Calculated properties

gas-phase oxidative addition of HBr to Rh(CH2CHCH2)(CO) to form RhH(CH2CHCH2)Br(CO); ωB97X-D3(BJ); Hirshfeld charge on the Rh in the first reactant 0.19 e; Br-H distance (reacting bond in the second reactant) 1.42 Å; Br-H Mayer bond order (reacting bond in the second reactant) 0.99; Hirshfeld charge on the Br in the second reactant -0.10 e